- AlSiCN (Pna2₁, #33): diffusion Monte Carlo on cohesion (with LDA's fixed nodes, against r2SCAN) DMC correction to the cohesive energy 0.04 eV per atom
- Co2N (Pn-3m), double counting: fixed, bands: pbesol, kelvin: 600: PBEsol+DMFT at 600 K with a fixed double counting, paramagnetic paramagnetic DMFT band gap 0.0 eV, DMFT mass enhancement 2.97, Sommerfeld constant per formula unit calculated within DMFT 37.6 mJ/(mol K²), largest long-lived local moment of the paramagnet along a single axis from dynamical mean-field theory 1.02 μB, highest DMFT-calculated instantaneous local moment along the quantization axis 1.73 μB